Computed values

Task: estimate the LAK on r2SCAN geometries result for an O atom (bonded to 2 In and 2 Zn; 3.56 Å from the defect) at an O vacancy holding two H (charge +2; as one H on metal and a hydroxyl; the missing O was bonded to 3 In and 1 Zn; nearest metals Zn at 1.7 Å, In at 2.2 Å, In at 2.3 Å, In at 2.5 Å and Zn at 3.0 Å) in amorphous InGaZnO4 (remark: such values missed their lab check; a learned potential made the glass).
Answer: quadrupole coupling C_Q of ¹⁷O -2.29 MHz